Calculated properties

crystal  space group  theory  result
BaAg2  P6/mmm  DFT (r2SCAN)  elastic stiffness constant C11 69.2 GPa; elastic stiffness constant C12 38.3 GPa; elastic stiffness constant C13 24.3 GPa; elastic stiffness constant C33 39.9 GPa; elastic stiffness constant C44 18.5 GPa
C20H24CuN2O4  P-1  r²SCAN+rVV10  elastic stiffness constant C44 9.3 GPa; elastic stiffness constant C55 11.7 GPa; elastic stiffness constant C66 18.2 GPa; elastic stiffness constant C14 1.6 GPa; elastic stiffness constant C15 -0.3 GPa; elastic stiffness constant C16 10.0 GPa
Hf5Mn4In  P4/mmm  DFT (r2SCAN)  elastic stiffness constant C11 225 GPa; elastic stiffness constant C12 55.1 GPa; elastic stiffness constant C13 88.3 GPa; elastic stiffness constant C33 157 GPa; elastic stiffness constant C44 63.0 GPa; elastic stiffness constant C66 52.0 GPa
AgCuAl2Te4  I-4  r²SCAN+rVV10  elastic stiffness constant C11 73.1 GPa; elastic stiffness constant C12 43.9 GPa; elastic stiffness constant C13 45.8 GPa; elastic stiffness constant C33 72.0 GPa; elastic stiffness constant C44 28.9 GPa; elastic stiffness constant C66 29.3 GPa
NbAsSe5  P21/m  r²SCAN+rVV10  elastic stiffness constant C11 53.9 GPa; elastic stiffness constant C12 19.0 GPa; elastic stiffness constant C13 10.6 GPa; elastic stiffness constant C22 114 GPa; elastic stiffness constant C23 12.4 GPa; elastic stiffness constant C33 67.1 GPa
Ag3BiCd2O6  C2/m  DFT (r2SCAN)  elastic stiffness constant C11 135 GPa; elastic stiffness constant C12 67.5 GPa; elastic stiffness constant C13 76.0 GPa; elastic stiffness constant C22 131 GPa; elastic stiffness constant C23 70.9 GPa; elastic stiffness constant C33 287 GPa
RhIrCuSi  F-43m  DFT (r2SCAN)  elastic stiffness constant C11 380 GPa; elastic stiffness constant C12 213 GPa; elastic stiffness constant C44 102 GPa
LaTeO4F  C2/m  DFT (r2SCAN)  elastic stiffness constant C11 67.2 GPa; elastic stiffness constant C12 17.2 GPa; elastic stiffness constant C13 39.0 GPa; elastic stiffness constant C22 124 GPa; elastic stiffness constant C23 21.7 GPa; elastic stiffness constant C33 102 GPa
CuMg(SO4)2  P21/c  DFT (r2SCAN)  elastic stiffness constant C46 -0.7 GPa
C2H10MgN8O4  P21/c  r²SCAN+rVV10  elastic stiffness constant C46 12.0 GPa
Sc2AuGa3  Pmm2  DFT (r2SCAN)  elastic stiffness constant C44 65.4 GPa; elastic stiffness constant C55 63.4 GPa; elastic stiffness constant C66 62.2 GPa
VCo6Ga5  Cmmm  DFT (r2SCAN)  elastic stiffness constant C11 326 GPa; elastic stiffness constant C12 93.3 GPa; elastic stiffness constant C13 141 GPa; elastic stiffness constant C22 324 GPa; elastic stiffness constant C23 143 GPa; elastic stiffness constant C33 258 GPa
La8GeSe3S4  R-3m  r²SCAN+rVV10  elastic stiffness constant C11 131 GPa; elastic stiffness constant C12 41.9 GPa; elastic stiffness constant C13 60.6 GPa; elastic stiffness constant C33 113 GPa; elastic stiffness constant C44 64.1 GPa; elastic stiffness constant C14 -27.3 GPa
Sr3Ca2Si2N6  C2/c  DFT (r2SCAN)  elastic stiffness constant C46 -8.7 GPa
stillwellite-type PrGeBO5  P31  DFT (r2SCAN)  elastic stiffness constant C11 233 GPa; elastic stiffness constant C12 95.9 GPa; elastic stiffness constant C13 99.0 GPa; elastic stiffness constant C33 287 GPa; elastic stiffness constant C44 68.1 GPa; elastic stiffness constant C14 -6.1 GPa
PbCl2-type barium bromide chloride  -  r²SCAN+rVV10  elastic stiffness constant C11 33.6 GPa; elastic stiffness constant C12 16.7 GPa; elastic stiffness constant C13 12.1 GPa; elastic stiffness constant C22 35.7 GPa; elastic stiffness constant C23 14.3 GPa; elastic stiffness constant C33 39.6 GPa
AuAsTe  P-1  r²SCAN+rVV10  elastic stiffness constant C44 7.8 GPa; elastic stiffness constant C55 15.0 GPa; elastic stiffness constant C66 5.7 GPa; elastic stiffness constant C14 1.8 GPa; elastic stiffness constant C15 -11.7 GPa; elastic stiffness constant C16 2.1 GPa
CuPtPSe2  Cmc21  DFT (r2SCAN)  elastic stiffness constant C44 23.4 GPa; elastic stiffness constant C55 47.4 GPa; elastic stiffness constant C66 47.5 GPa
Nd2Co(SO4)2(TeO3)2  P-1  r²SCAN+U  elastic stiffness constant C45 2.9 GPa; elastic stiffness constant C46 -4.8 GPa; elastic stiffness constant C56 9.0 GPa
La3NiZn  C2/m  DFT (r2SCAN)  elastic stiffness constant C46 0.5 GPa
ordered Sr0.125Ca0.875  Fm-3m  DFT (r2SCAN)  elastic stiffness constant C11 20.9 GPa; elastic stiffness constant C12 14.7 GPa; elastic stiffness constant C44 14.5 GPa
CrAu6In  P4/mmm  DFT (r2SCAN)  elastic stiffness constant C11 154 GPa; elastic stiffness constant C12 117 GPa; elastic stiffness constant C13 121 GPa; elastic stiffness constant C33 152 GPa; elastic stiffness constant C44 31.9 GPa; elastic stiffness constant C66 19.3 GPa
Sc2Rh5ZnB2  P4/mbm  DFT (r2SCAN)  elastic stiffness constant C11 310 GPa; elastic stiffness constant C12 150 GPa; elastic stiffness constant C13 155 GPa; elastic stiffness constant C33 303 GPa; elastic stiffness constant C44 95.5 GPa; elastic stiffness constant C66 110 GPa
Li7SbO6  R3  DFT (r2SCAN)  elastic stiffness constant C15 11.4 GPa
BiGaAsO6  P-31c  DFT (r2SCAN)  elastic stiffness constant C11 316 GPa; elastic stiffness constant C12 132 GPa; elastic stiffness constant C13 104 GPa; elastic stiffness constant C33 226 GPa; elastic stiffness constant C44 95.7 GPa; elastic stiffness constant C15 24.7 GPa
PbCu2(TeO3)2Cl2  P21  DFT (r2SCAN)  elastic stiffness constant C44 40.6 GPa; elastic stiffness constant C55 19.0 GPa; elastic stiffness constant C66 20.4 GPa; elastic stiffness constant C15 0.8 GPa; elastic stiffness constant C25 -1.8 GPa; elastic stiffness constant C35 -2.2 GPa
KRh2As2  I4/mmm  DFT (r2SCAN)  elastic stiffness constant C11 129 GPa; elastic stiffness constant C12 57.0 GPa; elastic stiffness constant C13 27.6 GPa; elastic stiffness constant C33 53.1 GPa; elastic stiffness constant C44 19.7 GPa; elastic stiffness constant C66 78.8 GPa
Ni3Ir  C2/m  DFT (r2SCAN)  elastic stiffness constant C11 445 GPa; elastic stiffness constant C12 132 GPa; elastic stiffness constant C13 145 GPa; elastic stiffness constant C22 437 GPa; elastic stiffness constant C23 189 GPa; elastic stiffness constant C33 400 GPa
Ba2Bi2Si4O13  C2/c  DFT (r2SCAN)  elastic stiffness constant C44 51.7 GPa; elastic stiffness constant C55 46.8 GPa; elastic stiffness constant C66 18.6 GPa; elastic stiffness constant C15 -11.9 GPa; elastic stiffness constant C25 -13.2 GPa; elastic stiffness constant C35 -8.9 GPa
CrMnIr2  P4/mmm  DFT (r2SCAN)  elastic stiffness constant C11 369 GPa; elastic stiffness constant C12 145 GPa; elastic stiffness constant C13 173 GPa; elastic stiffness constant C33 323 GPa; elastic stiffness constant C44 201 GPa; elastic stiffness constant C66 201 GPa
Ca2Rh2Si  C2/c  DFT (r2SCAN)  elastic stiffness constant C44 29.6 GPa; elastic stiffness constant C55 38.8 GPa; elastic stiffness constant C66 33.9 GPa; elastic stiffness constant C15 -18.0 GPa; elastic stiffness constant C25 2.7 GPa; elastic stiffness constant C35 -8.4 GPa
Ag3TiS4  P-43m  r²SCAN+rVV10  elastic stiffness constant C11 55.0 GPa; elastic stiffness constant C12 14.8 GPa; elastic stiffness constant C44 3.9 GPa